| Formula | System | Functional | Remark | Solute-induced increase in specific grain boundary resistance [fΩ m²] | Resistance-area product [fΩ m²] | Electron reflection coefficient R (mean) [%] | Landauer conductance per unit area [×10¹⁵ S/m²] |
|---|---|---|---|---|---|---|---|
| S-doped Σ9 (114)[1-10] symmetric tilt grain boundary in bcc Mo | interstitial, 1.19 solute atoms per nm² | LAK + Landauer transport | the same calculation in r2SCAN missed its lab check on pure metals' clean boundaries; may not be converged | 0.119 | 1.08 | 56.1 | 0.5204 |